First-principles data

Q: What does DD-r2SCANH give for Mg3ZnCd2Se3Te3 (space group Cm)?
A: The theoretical energy band gap is 2.55 eV.

Q: What does HSE06+D3 give for Be6SeS5 (space group P31m)?
A: The arithmetic mean of the Voigt and Reuss shear moduli is 20.81 GPa, the VRH Young's modulus is 52.58 GPa, the excess enthalpy over a mechanical mixture of P-3m1 BeSe and P-3m1 BeS is 2.934 meV/atom and the Voigt-Reuss-Hill Poisson ratio ν_VRH is 0.263.

Q: What does r2SCAN meta-GGA give for V_Sb[0] in cobalt tin antimonide Co4SnSb12 (space group #204) (34-atom cell)?
A: The maximum host-atom displacement Δr_max is 3.325 Å.

Task: estimate the HSE06 hybrid DFT result for a (10-10)-oriented intermetallic Ca2VIr3 surface (space group #194) (9.5 Å film).
Answer: theoretical energy band gap 0.00 eV

Q: What does rMS-RPBEl give for the molybdenum zirconium nitride MoZr2N3 (space group #11)?
A: The heat of formation is -1.10 eV/atom.

Q: What does DFT (PBEsol) give for Au_Ru (site 2 of 3) in intermetallic Ru3Co6Cu5 (space group #156) (11.1% Au) (remark: doubtful: the result may have an error that comes from the set-up or the analysis)?
A: The total magnetization of the cell is 23.89 Bohr magnetons.

Task: estimate the DFT (PBEsol) result for the (11-20) surface of Al2B2P3As (space group P3m1) (7.0 Å film).
Answer: ionization potential (IP) 5.32 eV

Q: What does r2SCAN+D3(BJ) give for W2Mo3S4Se6 (space group #8)?
A: The harmonic mean of the directional hole effective masses is 0.813 m_e.

Task: estimate the HSE06 hybrid DFT result for Y_Hf in hafnium chromium silicide Hf2Cr3Si (space group #194) (25% Y).
Answer: density of states within about 0.4 eV of the Fermi energy 0.675 states/eV per atom

Task: estimate the DFT (PBEsol) result for Sc3HfZr2Ru3Ir3 (space group #44).
Answer: density of states within about 0.4 eV of the Fermi energy 0.341 states/eV per atom, arithmetic mean of the Voigt and Reuss shear moduli 87.84 GPa, VRH Young's modulus 228.9 GPa, highest Γ-point phonon frequency of the simulation cell 294.1 cm-1, excess enthalpy over a mechanical mixture of F-43m ScZrRuIr and F-43m ScHfRuIr 0.384 meV/atom and Voigt-Reuss-Hill Poisson ratio ν_VRH 0.303

Q: What does r2SCAN meta-GGA give for the (110) face of cadmium mercury telluride CdHgTe2 (space group #122) (9.2 Å film)?
A: The ionization potential (IP) is 5.33 eV.

Task: estimate the r2SCAN meta-GGA result for a neutral Se vacancy (site 2 of 3) in Pb5SnSe6 (space group P-3m1) (36-atom cell).
Answer: mean outward NN displacement Δr around the defect -0.090 Å and maximum host-atom displacement Δr_max 0.095 Å

Task: estimate the r2SCAN meta-GGA result for Zn_Pt in intermetallic Hf2MoPt (space group #225) (1 in 8).
Answer: density of states within about 0.4 eV of the Fermi energy 0.398 states/eV per atom

Q: What does r2SCAN meta-GGA give for Vac_Ta[0] (site 1 of 3) in tantalum niobium vanadium nitride Ta4NbVN6 (space group #174) (36-atom cell)?
A: The density of states within about 0.4 eV of the Fermi energy is 0.241 states/eV per atom.

Q: What does r2SCANh give for Ru_Zn (site 3 of 5) in ZnS (zinc(II) sulfide) (space group #8) (1 in 15) (remark: doubtful: a missing or small moment may come from starting with too little spin, or none)?
A: The theoretical largest Eg near the Fermi energy is 0.466 eV, the theoretical gap between the highest occupied and lowest unoccupied levels is 0.000 eV, the total magnetization of the cell is 2 Bohr magnetons and the largest local magnetic moment (spin contribution) is 1.369 Bohr magnetons.
In the lab, undoped ZnS (sphalerite, F-43m) shows a band gap of 3.54 eV (298 K).

Q: What does MACE-MPA-0 (machine-learned potential) give for Bi substituting for Si (next to 1 Rh, 1 Si and 7 Y) in Y3RhSi3 (space group P-1) (1 in 12)?
A: The ΔE_sub is 0.80 eV.

Task: estimate the DFT-LDA result for the (001) face of ruthenium phosphide RuP3 (space group #2) (18.1 Å film) (remark: doubtful: it includes the strain energy of another functional's geometry).
Answer: surface energy γ 2.03 J m⁻²

Q: What does HSE06 hybrid DFT give for a (110)-oriented intermetallic Sc4FeAl3 surface (space group #123) (6.8 Å film)?
A: The density of states within about 0.2 eV of the Fermi energy is 0.566 states/eV per atom.

Q: What does r2SCAN meta-GGA give for Ge_S[0] (site 1 of 3) in Ge8S3Te5 (space group #6) (32-atom cell, from the pure elements) (remark: doubtful: it includes the strain energy of another functional's geometry)?
A: The E_form is 1.44 eV.

Task: estimate the r2SCAN meta-GGA result for S substituting for I in Rb2MgCl2I2 (space group I4/mmm) (1 in 10).
Answer: total magnetization of the cell 1 Bohr magnetons

Task: estimate the PET-MAD-S 1.6 (machine-learned potential) result for intermetallic AgInSn (space group #216).
Answer: bulk elastic modulus 60 GPa

Q: What does DFT (PBEsol) give for the (100) surface of AgCu9 (space group C2/m) (16.2 Å film)?
A: The workfunction is 4.37 eV.

Task: estimate the HSE06 hybrid DFT result for a (010)-oriented RbAgH2Br4 surface (space group #23) (8.1 Å film) (remark: doubtful: the cells may differ in a second way, such as a distortion that only some of them made, so their differences needn't come from the stated change).
Answer: surface energy γ 0.01 J m⁻²

Task: estimate the MVS result for the indium aluminum platinum oxide In6Al2PtO8 (space group #225) (remark: doubtful).
Answer: harmonic mean of the directional hole effective masses 1.595 m_e